crystal & symmetry & theory & bulk modulus [GPa] \\
\hline
Rb2PtO2 & No. 71 & DFT-r2SCAN & 63 \\
Pd4AuIn3 & No. 123 & r²SCAN+rVV10 & 152 \\